Simulation summary

r²SCAN+rVV10 gives La3As2Te (space group Immm) a La 5d projected DOS at the Fermi level (states/eV per La atom) of 0.49, a La 4f projected DOS at the Fermi level (states/eV per La atom) of 0.075, an As 4s projected DOS at the Fermi level (states/eV per As atom) of 0.002, an As 4p projected DOS at the Fermi level (states/eV per As atom) of 0.067, a Te 5s projected DOS at the Fermi level (states/eV per Te atom) of 0.002 and a Te 5p projected DOS at the Fermi level (states/eV per Te atom) of 0.053.
r2SCAN gives Sc2HfPt2 (space group P4/mbm) a density of states at the Fermi energy of 0.87 per eV per atom.
r2SCAN gives AgSnIrS3 (space group Cmcm) an αs (opaque sample) of 64 %, a fraction of daylight transmitted by a 10-nm-thick film of 35 %, a width of the energy range where the principal components of Re ε differ in sign of 0.00 eV and a mean ε2 over 800–2500 nm (interband only, no Drude term) of 5.8.
r²SCAN+rVV10 gives BaLa2S4 (space group I-42d) a cell volume per atom of 25.3 Å3/atom.
r²SCAN+rVV10 gives FeIn2Se4 (space group I-4) an electron effective mass mn* (density of states) of 2.8 mₑ, an effective density of states in the conduction band at 300 K of 1.2e+20 cm⁻³, an energy offset of the next same-spin conduction band of 0.42 eV, a hole effective mass mp* of 5.0 mₑ, a hole DOS effective mass of 5.8 mₑ and an effective valence band density of states (300 K) of 3.5e+20 cm⁻³.
r2SCAN predicts that ZrPd15In4 (space group P4/mmm) has an imaginary part of the interband dielectric function at 0.5 eV of 78, an imaginary part of the interband dielectric function at 0.75 eV of 36, an imaginary part of the interband dielectric function at 1 eV of 25, an imaginary part of the interband dielectric function at 1.25 eV of 23, an imaginary part of the interband dielectric function at 1.5 eV of 30 and an imaginary part of the interband dielectric function at 2 eV of 32.
r2SCAN gives Sc(SeO3)Br (space group Pnma) an electron effective mass mn* (density of states) of 10 mₑ, an effective density of states in the conduction band at 300 K of 8.5e+20 cm⁻³, a ΔE to next CB of 0.00 eV, a hole effective mass mp* of 4.3 mₑ, a hole DOS effective mass of 9.5 mₑ and an effective valence band density of states (300 K) of 7.3e+20 cm⁻³.
r²SCAN+rVV10 gives C10H32CuN2O14P4 (space group P-1) a cell volume per atom of 8.4 Å3/atom.